Calculated properties

Formula; System; Method; Remark; Mean static electronic polarisability [Å³]
gaseous Ir(C2H4)(CO); name: carbonyl(ethylene)iridium; ωB97M-V without VV10//ωB97X-D3(BJ); not checked against measurements; 12.6
gaseous C2F3; name: trifluorovinyl radical; ωB97M-V without VV10//ωB97X-D3(BJ); not checked against measurements; 4.20
gaseous ZnEtBr; name: bromo(ethyl)zinc; ωB97M-V without VV10//ωB97X-D3(BJ); not checked against measurements; 11.0
gaseous Sn(OtBu); name: (tert-butoxo)tin; ωB97M-V without VV10//ωB97X-D3(BJ); not checked against measurements; 15.5
gaseous W(CO)2(NH3); name: amminedicarbonyltungsten; ωB97M-V without VV10//ωB97X-D3(BJ); not checked against measurements; 15.9
gaseous BMe2(OiPr); name: isopropoxydimethylborane; ωB97M-V without VV10//ωB97X-D3(BJ); not checked against measurements; 12.3
gaseous RhOF2; name: difluorooxorhodium; ωB97M-V without VV10//ωB97X-D3(BJ); not checked against measurements; 5.54
gaseous CoI(CO)2; name: dicarbonyliodocobalt; ωB97M-V without VV10//ωB97X-D3(BJ); not checked against measurements; 14.4
gaseous ZrCl3(NHMe); name: trichloro(methylamido)zirconium; ωB97M-V without VV10//ωB97X-D3(BJ); not checked against measurements; 15.5
gaseous RhCl(CO); name: carbonylchlororhodium; ωB97M-V without VV10//ωB97X-D3(BJ); "not checked against measurements; a ground state's spin is unsure"; 9.64
gaseous NOI; name: iodooxonitrogen; ωB97M-V without VV10//ωB97X-D3(BJ); not checked against measurements; 8.47
gaseous Ge(OH)(dmap); name: (1-dimethylamino-2-propoxo)(hydroxo)germanium; ωB97M-V without VV10//ωB97X-D3(BJ); not checked against measurements; 16.4
gaseous ZnMe(OAc); name: (acetato)(methyl)zinc; ωB97M-V without VV10//ωB97X-D3(BJ); not checked against measurements; 9.91
gaseous BeMe; name: methylberyllium; ωB97M-V without VV10//ωB97X-D3(BJ); not checked against measurements; 7.02
gaseous SnCl4(OMe2); name: tetrachloro(dimethyl ether)tin; ωB97M-V without VV10//ωB97X-D3(BJ); not checked against measurements; 18.5
gaseous H2SO4; name: sulfuric acid; ωB97M-V without VV10//ωB97X-D3(BJ); not checked against measurements; 5.28
gaseous Hf(OtBu)4; name: tetrakis(tert-butoxo)hafnium; ωB97M-V without VV10//ωB97X-D3(BJ); not checked against measurements; 38.0
gaseous GeMeF2; name: difluoro(methyl)germanium; ωB97M-V without VV10//ωB97X-D3(BJ); not checked against measurements; 6.64
gaseous Mo(C2H4)(CO)3; name: tricarbonyl(ethylene)molybdenum; ωB97M-V without VV10//ωB97X-D3(BJ); not checked against measurements; 17.7
gaseous GeMe3(iPr); name: isopropyltrimethylgermane; ωB97M-V without VV10//ωB97X-D3(BJ); not checked against measurements; 15.9
gaseous NbO2Br; name: bromodioxoniobium; ωB97M-V without VV10//ωB97X-D3(BJ); not checked against measurements; 9.32
gaseous GeMe3(SiH3); name: trimethyl(silyl)germane; ωB97M-V without VV10//ωB97X-D3(BJ); not checked against measurements; 15.2
gaseous Nb(NEt2)3; name: tris(diethylamido)niobium; ωB97M-V without VV10//ωB97X-D3(BJ); not checked against measurements; 34.1
gaseous InCpCl2; name: dichloro(cyclopentadienyl)indium; ωB97M-V without VV10//ωB97X-D3(BJ); not checked against measurements; 17.8